r2SCAN+rVV10 with HSE06 band edges predicts that the GaAs(110)/Bi2Al4O9(100) interface, coincidence cell 2 has a ΔE_v (GaAs relative to Bi2Al4O9) of 2.38 eV and a ΔE_c (GaAs relative to Bi2Al4O9) of -0.177 eV.
r2SCAN+rVV10 predicts that monolayer SnO on Ag(111) has an unrelaxed work of separation W_sep of 0.815 J m-2, an out-of-plane spacing between the 2D layer and the electrode of 2.53 angstrom, a work function Φ of the contact of 4.53 eV and a sheet-induced vacuum level shift of -0.957 eV.
r2SCAN meta-GGA gives N3 Y2 Zr1 (C2/m, No. 12) a total magnetic moment per atom of 0.00 μ_B/atom.
r2SCAN+rVV10 gives PbS(100) deposited on SrHCl(001), coincidence cell 2 an interfacial work of separation of 0.266 J m-2, a d_min (film–substrate) of 3.28 angstrom and a dipole-induced potential shift at the interface of 0.0491 eV.